Calculated properties

Task: estimate the r²SCAN+rVV10 result for MgSnSi2O6 (space group R-3) (25% unlike-species pairs, R3 ordering).
Answer: cell volume per atom 11.0 Å³ per atom

Task: estimate the TM result for Ta2Rh3 (space group I4/mmm) (remark: doubtful: it includes the strain energy of another functional's geometry).
Answer: ΔE_f -0.43 eV per atom

Q: What does DFT (PBEsol) give for tetragonal hafnium dioxide (shear strain of +4.5% between the [001] and [110] directions)?
A: The energy relative to the unstrained structure is 2.442 meV/atom and the τ is 1.661 GPa.

Q: What does DFT (PBEsol) give for KYS2 (space group P63/mmc)?
A: The Debye temperature from elastic wave velocities is 341.2 K.